Computed values

crystal & space group & case & theory & remark & result \\
\hline
ordered Hf₀.₅Zr₀.₅O₂ & Pc, no. 7 & Ga-vacancy pair (Ga_Hf–V_O), polar orthorhombic phase, Hf and Zr in alternate (001) planes, charge +2, spin 1/2, on the O site with 2 Hf and 1 Zr at a mean 2.11 Å, about C1 symmetry, nucleus: Hf with 7 O at 2.01 to 2.41 Å, 2.41 Å from the atom with the most spin & DD-PBE0 on HSE06 geometries & - & net spin on the atom (in its Voronoi cell) -0.008 electrons \\
barium- and niobium-codoped Hf₀.₅Zr₀.₅O₂, space group Pbcn (No. 60), cation-site fractions 6.25% Ba and 12.5% Nb & - & fully relaxed Hf₁₃Zr₁₃Nb₄Ba₂O₆₄ supercell, one special quasi-random structure & r²SCAN & not checked against measurements & shortest edge of the pseudocubic cell 4.968 Å; middle edge of the pseudocubic cell 5.253 Å; longest edge of the pseudocubic cell 5.706 Å \\
CHCNH on the Al/Cu-terminated η2-CuAl(001) surface, with a the longest and b the shortest cell axis & - & - & rev-vdW-DF2 & - & net Bader charge on the adsorbate -0.90 e; work function change on adsorption (one adsorbate per 1.23 nm²) -0.27 eV; highest harmonic wavenumber of the adsorbate 3345 cm-1 \\
amorphous In-Zn-O with In:Zn = 2:1 & - & In atom (with a share of the trapped electrons; neighbours O at 2.14, 2.23 and 2.45 Å; H at 1.97 Å; nearest metal In at 3.24 Å; 1.52 Å from the defect) at an O vacancy with one H 3.1 Å away (charge -1; as H on metal; the missing O was bonded to 3 In; the metals nearest to the vacant site are In at 1.5 Å, In at 2.1 Å, In at 2.4 Å, Zn at 2.4 Å and In at 3.6 Å) & HSE06 on r2SCAN geometries & such values missed their lab check, which had only other elements; a learned potential made the glass; it may ionize in a larger cell; metals trap two of the electrons, and in HSE06 such forms are almost never as stable as charge +1; includes a lasting rearrangement of the glass & quadrupole coupling C_Q of ¹¹⁵In 191 MHz; field-gradient asymmetry η 0.55 \\
isolated Ag adatom on the bare TiC(100) surface & - & - & r2SCAN+rVV10 & - & distance to the nearest C atom (at its lowest site) 2.09 Å; height above the clean surface's outermost atom (at its lowest site) 2.11 Å; Bader charge (at its lowest site) 0.18 e; magnitude of its Hirshfeld spin moment (at its lowest site) 0.00 μB \\
amorphous InGaZnO₄ & - & O atom (bonded to 2 In and 1 Ga; 3.26 Å from the defect) at an O vacancy holding one H (charge -1; as H on metal; the missing O was bonded to 1 In, 1 Ga and 1 Zn; nearest metals Ga at 1.7 Å, Zn at 1.7 Å, In at 2.4 Å, Ga at 2.6 Å and In at 2.9 Å) & HSE06 on r2SCAN geometries & such values missed their lab check; a learned potential made the glass; it may ionize in a larger cell; metals trap two of the electrons, and in HSE06 such forms are almost never as stable as charge +1 & quadrupole coupling C_Q of ¹⁷O 5.69 MHz \\
hydroxylated α-Al2O3(1-102), with 4.1 terminal OH and 4.1 bridging OH per nm² & - & Br atom (bonded to Al of the surface; accepting an H bond from O) of reacted HBr (split into Br (on Al) and H (on O)), coverage 0.82 per nm² & r2SCAN+rVV10 & other products may be lower & bond length Br-Al (to the surface) 2.44 Å; hydrogen-bond length from H to its acceptor (accepted from O) 2.22 Å; height above the adsorbate-free surface's top heavy atom 0.7 Å \\
WC (tungsten carbide) & P6̄m2, no. 187 & Br hopping between interstitial positions, ground state Br_C with the C atom pushed out, slow axis [001] & PBEsol + harmonic transition-state theory on rescaled r2SCAN geometries and vibrations & not checked against measurements; the small cell strains the interstitial, raising its energy; the small cell strains the saddle, raising its energy; one saddle of the network is mostly a move of host atoms, with an assumed prefactor; a lower path may have been missed; most of the impurity would be trapped at vacancies, so a measured diffusivity would be lower & log10 of the diffusivity in m²/s (100 °C) -92.8; log10 of the diffusivity in m²/s (400 °C) -54.6; log10 of the diffusivity in m²/s (800 °C) -36.9; activation energy of diffusion (Arrhenius slope at 400 °C) 6.34 eV; log10 of the diffusion prefactor D0 in m²/s (400 °C) -7.2 \\